First-principles data

PBEsol predicts that the (110) face of cubic YScAgCu (F-43m) (4.8 Å slab) has an electron work function of 3.31 eV.
PBEsol+DMFT gives a palladium-on-silicon substitution (Pd_Si) in FeSi-type RuSi (Pd doping level: 6.25%) a largest lasting magnetic moment of any d shell in the paramagnetic regime of 0.114 μB and a maximum instantaneous local moment of a d shell of 1.454 μB.
r2SCAN-L gives rhombohedral BiInMn2O6 (R3) a theoretical largest energy gap near the Fermi level of 0.206 eV and a theoretical highest occupied to lowest unoccupied eigenvalue gap of 0.132 eV.
PBEsol gives orthorhombic Na3AsS4 (Pmn2_1) an average volume per atom of 26.9 Å3/atom.